First-principles data

Task: estimate the r2SCAN result for Ce2TaNbN6 in P21/c.
Answer: electrons per atom (filled shells, Nb 4d) 2.7, band centre from the valence band top (filled shells, Nb 4d) -3.75 eV, electrons per atom (filled shells, N 2p) 4.0 and band centre from the valence band top (filled shells, N 2p) -2.66 eV